DFT results

compound	space group	case	experiment	functional	remark	result
Cd3ZnS3Te	P3m1, no. 156	under uniaxial strain of +1% in the [11-20] direction	-	Stillinger-Weber (force field)	-	volume per atom 25.5 A^3/atom
Ba4Mg3Zn	P4/mmm, no. 123	-	-	AM05	-	N(E) within ~0.2 eV of E_F 0.830 states/eV per atom
dibarium trisilicate	C2/m, no. 12	-	Ba2Si3O8 (P21/c): formation enthalpy = -1000.2 kcal/mol (298 K)	MACE-MPA-0 (machine-learned potential)	-	formation energy -2.85 eV/atom
CuAgSc2S3Te	Cm, no. 8	-	-	MS2	-	calculated direct band gap 1.227 eV
Ba3ZrTi2O9	Cmmm	at 6 GPa	-	LAK	doubtful	directionally averaged hole effective mass (harmonic mean) 1.459 m0
URuIn5	P4/mmm, no. 123	-	-	MACE-MPA-0 (machine-learned potential)	not the ground state	formation energy -0.08 eV/atom
Zn3STe2	P3m1	+1% uniaxial strain along [1-100], other dimensions held	-	AK13	-	average electron effective mass 0.28 m0
W6CoPtNi4	Amm2	-1.5% biaxial strain in the (100) plane	-	r2SCAN+SOC	-	calculated band gap 0.00 eV
NbMo2O8	P-3m1, no. 164	-	-	HSE06	-	N(E) within ~0.4 eV of E_F 0.211 states/eV per atom
Rb2TlPO4	Imm2, no. 44	-	-	RS-DDH	-	calculated direct band gap 6.394 eV; median photon energy hν for optical transitions 12.88 eV
LaY2Sc3O9	Cm, no. 8	-	-	PBEsol	-	formation energy -3.54 eV/atom
Te3Se4	C2/m, no. 12	pressurized to 4.5 GPa	-	HSE06+D3(BJ)	-	N(E) within ~0.2 eV of E_F 0.098 states/eV per atom